Calculated properties

Compound; Space group; System; Theory; Calculated VBM–CBM gap [eV]
GaO; Immm; +3% biaxial strain in the (001) plane; r2SCAN meta-GGA; 1.9
MgSO4; Pmn2_1; -; mBJ; 8.6